Simulation summary

crystal, space group, functional, incompressibility [GPa]
La4Ag3Zn, Pmm2, r2SCAN, 48
Zr13Zn2, P-1, r2SCAN, 97